First-principles data

Hg<sub>2</sub>AsP<sub>2</sub>Cl (C2/c) was studied in r²SCAN, where its energy of formation equals -0.3 eV/atom.

Pt2PdGa (P4/mmm) was studied in r²SCAN, where its energy of formation equals -0.5 eV/atom.

Ba4Te2SeS (P2/m) was studied in r2SCAN+rVV10, where its energy of formation equals -2.2 eV/atom.

LiBa<sub>2</sub>Ag<sub>3</sub>Sb<sub>4</sub> (P-4m2) was studied in r2SCAN+rVV10, where its energy of formation equals -0.7 eV/atom.

DyNi4Au (F-43m) was studied in r²SCAN, where its energy of formation equals -0.4 eV/atom.

Ti5Rh4Ir (P4/mmm) was studied in r²SCAN, where its energy of formation equals -0.8 eV/atom.

Within r²SCAN, Sc4Ru2PdZn (R-3m) is found to have an energy of formation of -0.7 eV/atom.

SrCa<sub>2</sub>Te<sub>3</sub> (Immm) was studied in r2SCAN+rVV10, where its energy of formation equals -2.0 eV/atom.